Calculated properties

Crystal	Space group	Functional	Result
FeMn2V3	P4/mmm, #123	r²SCAN	C_abs/V of a small sphere in water (400–700 nm) 10 μm²/μm³; C_abs/V of a small sphere in water (700–1350 nm) 6.2 μm²/μm³
BiCuP2Se6	P-31c, #163	r2SCAN+rVV10	Bi 6s electron count per atom (filled states) 2.0; centre of gravity of the occupied Bi 6s states with respect to the top of the valence band -10.93 eV; Bi 6p electron count per atom (filled states) 2.3; Cu 3d electron count per atom (filled states) 9.8; centre of gravity of the occupied Cu 3d states with respect to the top of the valence band -1.41 eV; P 3p electron count per atom (filled states) 3.1
C3Co3Cr4Zr2	C2/c, #15	r²SCAN	magnetic moment at the Zr site -0.12 μ_B
C7H6ClN5	P21/c	HSE	calculated direct band gap 4.73 eV; calculated band gap in the presence of spin-orbit coupling 4.69 eV